## cyclo-CCCH(O)CHCH_ads at the Mo(321) surface
RPBE//rev-vdW-DF2 results
remark: the same calculation in rev-vdW-DF2 missed its lab check
ΔEf (vs. H2O(g), CH4(g), H2(g)): 5.90 eV

## CH3C(CH2)C(CH3)CH3/Ru(10-15) adsorption system
optB88-vdW//rev-vdW-DF2 results
remark: the same calculation in rev-vdW-DF2 missed its lab check
ΔE_form (ref. CH4(g) and H2(g)): 2.65 eV